formula  space group  method  result
Ag7Zn4Al  C2/m, #12  r²SCAN  unscreened plasma energy of free electrons 8.38 eV; least unscreened plasma energy over polarisations 7.91 eV; plasmonic quality −ε1/ε2 at 633 nm 1.3; sunlight absorbed by an opaque piece 19 %; daylight through a 10 nm film 33 %; width of hyperbolic range 0.00 eV
PaPtCu  P6_3/mmc, #194  r²SCAN  unscreened plasma energy of free electrons 3.33 eV; least unscreened plasma energy over polarisations 2.90 eV; lowest plasmon 13.58 eV; sunlight absorbed by an opaque piece 44 %; daylight through a 10 nm film 21 %; width of hyperbolic range 0.00 eV
Y6GeC2Se3  C2/m  r²SCAN  unscreened plasma energy of free electrons 1.56 eV; least unscreened plasma energy over polarisations 1.35 eV; lowest plasmon 16.16 eV; sunlight absorbed by an opaque piece 66 %; daylight through a 10 nm film 46 %; width of hyperbolic range 0.00 eV
CaCoRuC2  I-4m2, #119  r²SCAN  unscreened plasma energy of free electrons 3.88 eV; least unscreened plasma energy over polarisations 3.30 eV; lowest plasmon 12.57 eV; sunlight absorbed by an opaque piece 56 %; daylight through a 10 nm film 36 %; width of hyperbolic range 0.00 eV
Pa2N2Po  I4/mmm, #139  r²SCAN  unscreened plasma energy of free electrons 1.26 eV; lowest plasmon 15.49 eV; sunlight absorbed by an opaque piece 67 %; daylight through a 10 nm film 49 %; width of hyperbolic range 0.00 eV; mean interband ε2 from 800 to 2500 nm 7.2
NbPdPt2  Pmmn, #59  r²SCAN  unscreened plasma energy of free electrons 4.13 eV; least unscreened plasma energy over polarisations 3.00 eV; sunlight absorbed by an opaque piece 42 %; daylight through a 10 nm film 13 %; width of hyperbolic range 0.00 eV; mean interband ε2 from 800 to 2500 nm 30
YRh2Ga2  P4/nmm, #129  r²SCAN  unscreened plasma energy of free electrons 4.31 eV; least unscreened plasma energy over polarisations 3.45 eV; lowest plasmon 13.72 eV; plasmonic quality −ε1/ε2 at 633 nm 0.21; sunlight absorbed by an opaque piece 38 %; daylight through a 10 nm film 27 %
Mg5In4  I4/mmm, #139  r²SCAN  unscreened plasma energy of free electrons 7.51 eV; least unscreened plasma energy over polarisations 7.45 eV; lowest plasmon 11.36 eV; plasmonic quality −ε1/ε2 at 633 nm 1.8; sunlight absorbed by an opaque piece 13 %; daylight through a 10 nm film 15 %
Sr2Ir4Sn3Ge  P-4m2, #115  r²SCAN  unscreened plasma energy of free electrons 3.66 eV; least unscreened plasma energy over polarisations 1.91 eV; lowest plasmon 12.86 eV; plasmonic quality −ε1/ε2 at 633 nm 0.32; sunlight absorbed by an opaque piece 40 %; daylight through a 10 nm film 31 %
Sc6Ru5Ge  Immm  r²SCAN  unscreened plasma energy of free electrons 4.01 eV; least unscreened plasma energy over polarisations 2.86 eV; lowest plasmon 13.06 eV; sunlight absorbed by an opaque piece 42 %; daylight through a 10 nm film 31 %; width of hyperbolic range 0.00 eV
Ag5Au2Ge  Pbam, #55  r²SCAN  unscreened plasma energy of free electrons 5.87 eV; least unscreened plasma energy over polarisations 5.55 eV; plasmonic quality −ε1/ε2 at 633 nm 1.2; sunlight absorbed by an opaque piece 23 %; daylight through a 10 nm film 29 %; width of hyperbolic range 0.00 eV
HfPd2Au2  C2/m  r²SCAN  unscreened plasma energy of free electrons 4.16 eV; least unscreened plasma energy over polarisations 3.60 eV; lowest plasmon 11.36 eV; sunlight absorbed by an opaque piece 47 %; daylight through a 10 nm film 20 %; width of hyperbolic range 0.00 eV
Y3Ir2Ag  P4/mmm, #123  r²SCAN  unscreened plasma energy of free electrons 4.61 eV; least unscreened plasma energy over polarisations 4.39 eV; lowest plasmon 11.35 eV; plasmonic quality −ε1/ε2 at 633 nm 0.63; sunlight absorbed by an opaque piece 39 %; daylight through a 10 nm film 45 %
BaCa4Zn5  P4/mmm, #123  r²SCAN  unscreened plasma energy of free electrons 4.73 eV; least unscreened plasma energy over polarisations 3.50 eV; lowest plasmon 9.33 eV; plasmonic quality −ε1/ε2 at 633 nm 0.53; sunlight absorbed by an opaque piece 31 %; daylight through a 10 nm film 39 %
LaMgNiAl  Amm2, #38  r²SCAN  unscreened plasma energy of free electrons 3.01 eV; least unscreened plasma energy over polarisations 2.80 eV; lowest plasmon 12.96 eV; plasmonic quality −ε1/ε2 at 633 nm 0.01; sunlight absorbed by an opaque piece 41 %; daylight through a 10 nm film 19 %
MgTaRu2  Fm-3m, #225  r²SCAN  unscreened plasma energy of free electrons 5.01 eV; lowest plasmon 19.62 eV; sunlight absorbed by an opaque piece 46 %; daylight through a 10 nm film 22 %; mean interband ε2 from 800 to 2500 nm 20
Mg2HfTiRh4  P4/mmm, #123  r²SCAN  unscreened plasma energy of free electrons 2.57 eV; least unscreened plasma energy over polarisations 2.52 eV; lowest plasmon 13.15 eV; plasmonic quality −ε1/ε2 at 633 nm 0.25; sunlight absorbed by an opaque piece 42 %; daylight through a 10 nm film 37 %
Hf2Ru5AlB2  P4/mbm, #127  r²SCAN  unscreened plasma energy of free electrons 3.67 eV; least unscreened plasma energy over polarisations 2.71 eV; lowest plasmon 22.69 eV; sunlight absorbed by an opaque piece 49 %; daylight through a 10 nm film 28 %; width of hyperbolic range 0.00 eV
Ti2NiZn3  P6/mmm, #191  r²SCAN  unscreened plasma energy of free electrons 3.18 eV; least unscreened plasma energy over polarisations 2.49 eV; lowest plasmon 14.96 eV; plasmonic quality −ε1/ε2 at 633 nm 0.18; sunlight absorbed by an opaque piece 41 %; daylight through a 10 nm film 22 %
Y2Ni3PdSi4  P-4m2, #115  r²SCAN  unscreened plasma energy of free electrons 4.94 eV; least unscreened plasma energy over polarisations 4.18 eV; lowest plasmon 17.38 eV; plasmonic quality −ε1/ε2 at 633 nm 0.14; sunlight absorbed by an opaque piece 43 %; daylight through a 10 nm film 35 %
RhPd2Sn4  R-3m, #166  r²SCAN  unscreened plasma energy of free electrons 6.22 eV; least unscreened plasma energy over polarisations 4.53 eV; lowest plasmon 14.38 eV; plasmonic quality −ε1/ε2 at 633 nm 0.06; sunlight absorbed by an opaque piece 36 %; daylight through a 10 nm film 23 %
YTaFe4  F-43m, #216  r²SCAN  unscreened plasma energy of free electrons 3.58 eV; lowest plasmon 17.31 eV; plasmonic quality −ε1/ε2 at 633 nm 0.02; sunlight absorbed by an opaque piece 41 %; daylight through a 10 nm film 18 %; mean interband ε2 from 800 to 2500 nm 34
MgRuSi4  I4/mcm, #140  r²SCAN  unscreened plasma energy of free electrons 3.29 eV; least unscreened plasma energy over polarisations 1.50 eV; lowest plasmon 19.46 eV; sunlight absorbed by an opaque piece 49 %; daylight through a 10 nm film 22 %; width of hyperbolic range 0.33 eV
YScCu  Pnma, #62  r²SCAN  unscreened plasma energy of free electrons 1.99 eV; least unscreened plasma energy over polarisations 1.51 eV; lowest plasmon 6.71 eV; plasmonic quality −ε1/ε2 at 633 nm 0.13; sunlight absorbed by an opaque piece 46 %; daylight through a 10 nm film 32 %